Calculated properties

According to r2SCAN, Ni2Si3 (P63/mmc) has a modulus of rigidity of 72 GPa and a Young's modulus E of 189 GPa. According to r2SCAN, monoclinic Y4N2S3 (C2/m, #12) has a modulus of rigidity of 48 GPa and a Young's modulus E of 120 GPa.